Computed values

formula  case  method  remark  nuclear stopping cross section (at 187 eV) [eV Å²]  nuclear stopping cross section (at 560 eV) [eV Å²]  nuclear stopping cross section (at 1865 eV) [eV Å²]  nuclear stopping cross section (at 5596 eV) [eV Å²]
magnesium–silicon neutral-atom pair in isolation  magnesium projectile, silicon target at rest, energies in the laboratory system, classical scattering by the repulsive branch of the lowest state identified  scalar-relativistic r2SCAN  not checked against measurements  235  383  560  661